compound, space group, theory, volume per atom [Å³/atom]
orthorhombic Ca2In3Pd, Pmm2, r2SCAN, 25